Computed values

Calculations on O on N's site next to S on N's site in wurtzite AlN (P63mc) (charge +1, spin 1/2, about C1 symmetry, nucleus: Al with 4 N at 1.88 to 1.91 Å, 3.25 Å from the atom with the most spin) with DD-PBE0 on HSE06 geometries (remark: this charge is never the stable one) yield a quadrupole coupling eQVzz/h of ²⁷Al of -1.56 MHz and a net spin on the atom (in its Voronoi cell) of 0.010 electrons. With binary-encounter-Bethe (BEB) theory on G0W0 levels//ωB97X-D3(BJ), we obtain for gaseous MnCp(NH2) (name: amido(cyclopentadienyl)manganese) (remark: not checked against measurements) a total electron-impact ionization cross section at 8 eV of 0.0353 Å², a total electron-impact ionization cross section at 10 eV of 0.682 Å², a total electron-impact ionization cross section at 12 eV of 1.69 Å², a total electron-impact ionization cross section at 15 eV of 3.74 Å², a total electron-impact ionization cross section at 20 eV of 7.61 Å² and a total electron-impact ionization cross section at 30 eV of 13.2 Å². Calculations on SiGe (F-43m) with Mn on 3.12% of the Ge sites (7.3×10²⁰ cm⁻³) (ordered alloy, periodic array of neutral dopants, at the undoped r2SCAN lattice, no spin-orbit coupling) with r2SCAN meta-GGA (remark: not checked against measurements; its carriers are neither clearly free nor bound) yield a shift on doping of the lowest level into which the conduction band edge splits (minority spin) of -0.065 eV, a spectral weight of the lowest level into which the conduction band edge splits (minority spin) of 78 %, a shift on doping of the second-lowest level into which the conduction band edge splits (minority spin) of 0.527 eV and a spectral weight of the second-lowest level into which the conduction band edge splits (minority spin) of 10 %. Calculations on silicon-site lithium (Li_Si) in tetragonal zirconium(IV) silicate (I4_1/amd) (Δμ_i = 0 for all elements, relative to the elemental phases) with rev-vdW-DF2 with HSE06 band edges (remark: an unsure finite-size correction; not checked against measurements) yield a formation energy with Fermi level in mid gap of 5.70 eV and a most stable charge with Fermi level in mid gap of -3 e. With HSE06 on r2SCAN geometries, we obtain for an O atom (bonded to 3 Ga; 3.27 Å from the defect) at interstitial H (charge -1; as a hydroxyl; nearest metals Ga at 2.5 Å, Ga at 2.5 Å, Ga at 2.7 Å, Ga at 3.2 Å and Ga at 3.2 Å) in amorphous-phase Ga2O3 (remark: such values missed their lab check; a learned potential made the glass; metals trap two of the electrons) a quadrupole coupling C_Q of ¹⁷O of 6.17 MHz. Calculations on the reaction CH3NCH* → CH3NC* + H* on Al/Ru-terminated RuAl(110) with r2SCAN+rVV10//rev-vdW-DF2 (remark: not checked against measurements; the slab's lower magnetic state isn't used) yield a reaction energy (each species adsorbed separately) of -0.14 eV. With B3LYP-D4/C-PCM, we obtain for the second intermediate along the reaction coordinate for Si–O cleavage by OH⁻ in water (SiO2 modeled as a SiF3-OSiH3 cluster) (2 further explicit waters, etchant at 1 mol/L, associative path; at this point: adduct) a Si-O distance (bond to the leaving group) of 1.706 Å. With r2SCAN molecular dynamics, we obtain for the recoil ejection of Cl from the surface of Mo(110), with half a layer of O in threefold hollows (2×1), then modified (added Cl: 7.2 per nm²) (single recoil event of 3.317 eV, outermost Cl knocked outward at 0° to the surface normal, 3 Cl-Mo bonds to the substrate, 1.12 nm² supercell at 0 K) (remark: the fragment may still share charge with the slab where its flight was stopped) a rise of the Cl (at 13.99 fs) of 0.57 Å, a rise of the Cl (at 26.3 fs) of 1.02 Å, a rise of the Cl (at 43.5 fs) of 1.54 Å, a rise of the Cl (at 64.5 fs) of 2.06 Å and a rise of the Cl (at 85.5 fs) of 2.51 Å. Calculations on the band of the skeletal bend at N bonded to two C and Si (the highest in wavenumber of 3 such; one mode per cell) at the reacting site before the step O-SiH2(NEt2)* + H2O → O-SiH2(OH)* + HNEt2 (earlier: SiH2(NEt2)2 binds at O-H and loses NEt2 as HNEt2) on amorphous InGaZnO4 with 6.9 OH per nm² (1.2 nm² cell) with r2SCAN+rVV10 (remark: not checked against measurements; one small patch, and a learned potential made the glass) yield an infrared intensity (per cell, field normal to the surface) of 0.2 km/mol. Calculations on CO* elimination from Rh(acac)(CO)2* to Rh(acac)(CO)* on Rh(111) precovered by 11.4 Al per nm² (1.57 nm² cell, acac: acetylacetonate) with harmonic transition-state theory on rev-vdW-DF2 (remark: this method missed its lab check on clean surfaces' barriers; the layer has a lower arrangement that the search missed; the surface itself rearranges; the search may have missed a lower arrangement of the layer; may be too fast, as any rise to the separated fragments isn't counted) yield a log10 of the reaction probability per collision from the gas (300 °C) of 0.0. Calculations on carbon-site selenium (Se_C) in 4H-carborundum (P6_3mc) (4H polytype, charge 0, on the C site with 4 Si at 1.88 to 1.90 Å, atom: C with 4 Si at 1.84 to 1.90 Å, 3.2 Å from the defect) with r2SCAN meta-GGA yield a Bader charge of C (ground state) of -2.74 e and a change in the Bader charge of C (from the perfect crystal) of -0.01 e. Calculations on Mg on C's site next to interstitial C in C (Fd-3m) (charge -1, spin 1/2, about Cs symmetry, nucleus: C with 3 C at 1.34 to 1.41 Å, part of the defect and with the most spin) with r2SCAN on HSE06 geometries (remark: in a test radical the isotropic part was over 25% off the all-electron value) yield an isotropic ¹³C hyperfine coupling a of 135 MHz and an axial ¹³C hyperfine coupling b (A∥ = a + 2b) of 82.4 MHz. Calculations on a Ga vacancy near the interface of Al2O3 on As-terminated In0.5Ga0.5As(001) (8.4 Å into the In0.5Ga0.5As from interface 2, the lower As-terminated (001) face of In0.5Ga0.5As against Al2O3, at a site bonded to 4 As) with r2SCAN meta-GGA (remark: one site in one model; shallow levels aren't counted; the defect moves or rebonds away from this site) yield a stable charge across the gap of In0.5Ga0.5As of 1 e. Calculations on the etch step (*Ge)GeCl3 + *Si-Cl → *Ge-*Si + GeCl4(g), where the two that stay were already bonded before the step (GeCl4 leaving, with a neighbour's Cl; once the site has reacted with 2 HCl) on (2×1) Si0.5Ge0.5(100) with one chlorine atom chemisorbed on each atom of the surface dimers (Ge–Cl = 2.15/2.15/2.16 Å and Ge–Ge = 2.49 Å at the reacting Ge before scission of its 2.49 Å bond, 1.22 nm² supercell) with r2SCAN+rVV10 (remark: includes the strain of a crowded layer; its k-points omit Γ, so the gap may be too wide; may include the relief of strain in an etched pit; one random arrangement of the alloy) yield a highest occupied level of the slab (after the step, with any gaseous product gone, relative to vacuum) of -5.95 eV and a lowest unoccupied level of the slab (after the step, with any gaseous product gone, relative to vacuum) of -5.06 eV. With r2SCAN ΔSCF on r2SCAN+rVV10 geometries, we obtain for a C atom (in C8H26HfN4; bonded to 3 H and N; C-N 1.46 Å) of reacted Hf(NMe2)4 (turned into C8H26HfN4 (with H2 from the slab, on O)) on non-crystalline Ta2O5 carrying 4.7 OH per nm² of surface (surface coverage 0.79 nm⁻²) (remark: its lab check passed, but had no case like this; one small patch, and a learned potential made the glass; the surface is metastable, as it has a lower form; other products may be lower) a core-level C 1s binding energy (from the vacuum level of the adsorbate-free surface, calibrated to one measured line) of 289.81 eV. With r2SCAN meta-GGA, we obtain for a free-standing (010) slab, 2.93 nm thick, of orthorhombic titanium disilicide (Cmcm) (21 atomic layers thick, Si surface and Ti subsurface layers on each side, 1.99 Å apart before relaxation) a density of states at the Fermi level of 0.332 states/(eV atom).